First-principles data

1. Hf$_{0.5}$Zr$_{0.5}$O$_{2}$ + 6.25 at.% Ge (cation basis), orthorhombic Pbca, antipolar, coherent with the (111) plane of the polar phase at 0% biaxial strain, in its own most stable orientation, one SQS supercell (Hf$_{15}$Zr$_{15}$Ge$_{2}$O$_{64}$): r2SCAN (remark: not checked against measurements) energy above the polar Pca2_1 film 23.1 meV per formula unit
2. charge-compensated La-doped tetragonal Hf$_{0.5}$Zr$_{0.5}$O$_{2}$ (P42/nmc) with La on 6.25% of cation sites and vacancies on 1.56% of O sites, coherent with the (111) plane of the polar phase at +1% biaxial strain, in its own most stable orientation, one SQS supercell (Hf$_{15}$Zr$_{15}$La$_{2}$O$_{63}$): PBEsol (remark: the same calculation in r2SCAN+rVV10 missed its lab check; the tetragonal cell is distorted, and is tetragonal only on average) energy above the polar Pca2_1 film 9.9 meV per formula unit
3. charge-compensated Ba-doped tetragonal HfO$_{2}$ (P42/nmc) with Ba on 3.12% of cation sites and vacancies on 1.56% of O sites, coherent with the (111) plane of the polar phase at +3% biaxial strain, in its own most stable orientation, one SQS supercell (Hf$_{31}$BaO$_{63}$): PBEsol (remark: the same calculation in r2SCAN+rVV10 missed its lab check; the tetragonal cell is distorted, and is tetragonal only on average) energy above the polar Pca2_1 film 9.7 meV per formula unit
4. vacancy-compensated Sc-doped ZrO$_{2}$ in the antipolar Pbca structure, 6.25% Sc on cation sites, 1.56% V_O on O sites, coherent with the (111) plane of the polar phase at -3% biaxial strain, in its own most stable orientation, one SQS supercell (Zr$_{30}$Sc$_{2}$O$_{63}$): HSE06 on r2SCAN+rVV10 geometries (remark: not checked against measurements) energy above the polar Pca2_1 film -11.2 meV per formula unit
5. charge-compensated Gd-doped tetragonal ZrO$_{2}$ (P42/nmc) with Gd on 6.25% of cation sites and vacancies on 1.56% of O sites, coherent with the (001) plane of the polar phase at -1% biaxial strain, in its own most stable orientation, one SQS supercell (Zr$_{30}$Gd$_{2}$O$_{63}$): PBEsol (remark: the same calculation in r2SCAN+rVV10 missed its lab check) energy above the polar Pca2_1 film -2.8 meV per formula unit
6. polar orthorhombic (Pca21) HfO2 with Sr on 3.12% of the cation sites and compensating vacancies on 1.56% of the O sites, clamped to the polar phase's (111) plane at +3% biaxial strain, in its own lowest orientation, one quasi-random Hf31SrO63 cell: HSE06 on r2SCAN+rVV10 geometries (remark: not checked against measurements) energy above the polar Pca2_1 film 0.0 meV per formula unit
7. tetragonal polymorph of Hf$_{0.5}$Zr$_{0.5}$O$_{2}$ (P42/nmc) with titanium replacing 6.25% of the host cations, coherent with the (111) plane of the polar phase at +1% biaxial strain, in its own most stable orientation, one SQS supercell (Hf$_{15}$Zr$_{15}$Ti$_{2}$O$_{64}$): r2SCAN (remark: the same calculation in r2SCAN+rVV10 missed its lab check; the tetragonal cell has distorted in this method) energy above the polar Pca2_1 film 31.7 meV per formula unit
8. HfO$_{2}$:Al (Pca2₁, 6.25% cation-site substitution, 1.56% of O sites vacant for charge balance), coherent with the (111) plane of the polar phase at -2% biaxial strain, in its own most stable orientation, one SQS supercell (Hf$_{30}$Al$_{2}$O$_{63}$): r2SCAN+rVV10 (remark: not checked against measurements; the polar phase is strongly distorted; the best-oriented polar phase is strongly distorted) energy above the polar Pca2_1 film 0.0 meV per formula unit
9. orthorhombic Pca2₁ HfO$_{2}$, film constrained in plane to the (111) net of the polar phase, biaxially strained by +3%, in its own energetically favored orientation: PBEsol (remark: not checked against measurements) energy above the polar Pca2_1 film 0.0 meV per formula unit
10. vacancy-compensated Sc-doped Hf$_{0.5}$Zr$_{0.5}$O$_{2}$ in the antipolar Pbca structure, 6.25% Sc on cation sites, 1.56% V_O on O sites, coherent with the (001) plane of the polar phase at -2% biaxial strain, in its own most stable orientation, one SQS supercell (Hf$_{15}$Zr$_{15}$Sc$_{2}$O$_{63}$): LDA (remark: not checked against measurements) energy above the polar Pca2_1 film -45.1 meV per formula unit
11. ZrO$_{2}$:Ti (6.25 cat%) in the monoclinic P21/c phase, coherent with the (111) plane of the polar phase at +1% biaxial strain, in its own most stable orientation, one SQS supercell (Zr$_{30}$Ti$_{2}$O$_{64}$): r2SCAN (remark: not checked against measurements) energy above the polar Pca2_1 film 16.9 meV per formula unit
12. charge-compensated Ca-doped tetragonal ZrO$_{2}$ (P42/nmc) with Ca on 3.12% of cation sites and vacancies on 1.56% of O sites, coherent with the (111) plane of the polar phase at -3% biaxial strain, in its own most stable orientation, one SQS supercell (Zr$_{31}$CaO$_{63}$): HSE06 on r2SCAN+rVV10 geometries (remark: the same calculation in r2SCAN+rVV10 missed its lab check; the tetragonal cell is distorted, and is tetragonal only on average) energy above the polar Pca2_1 film -41.3 meV per formula unit
13. polar orthorhombic (Pca21) ZrO2 with Sr on 3.12% of the cation sites and compensating vacancies on 1.56% of the O sites, clamped to the polar phase's (001) plane at -1% biaxial strain, in its own lowest orientation, one quasi-random Zr31SrO63 cell: r2SCAN (remark: not checked against measurements) energy above the polar Pca2_1 film 0.0 meV per formula unit
14. vacancy-compensated Ca-doped HfO$_{2}$ in the antipolar Pbca structure, 3.12% Ca on cation sites, 1.56% V_O on O sites, coherent with the (001) plane of the polar phase at -2% biaxial strain, in its own most stable orientation, one SQS supercell (Hf$_{31}$CaO$_{63}$): LDA (remark: not checked against measurements) energy above the polar Pca2_1 film -48.4 meV per formula unit
15. antipolar orthorhombic (Pbca) ZrO2 with Al on 6.25% of the cation sites and compensating vacancies on 1.56% of the O sites, clamped to the polar phase's (001) plane at 0% biaxial strain, in its own lowest orientation, one quasi-random Zr30Al2O63 cell: PBEsol (remark: not checked against measurements) energy above the polar Pca2_1 film 8.4 meV per formula unit
16. Y-Ta co-doped m-ZrO$_{2}$ (P21/c), 6.25 cat% Y and 6.25 cat% Ta, coherent with the (001) plane of the polar phase at -2% biaxial strain, in its own most stable orientation, one SQS supercell (Zr$_{28}$Y$_{2}$Ta$_{2}$O$_{64}$): r2SCAN (remark: not checked against measurements) energy above the polar Pca2_1 film -35.2 meV per formula unit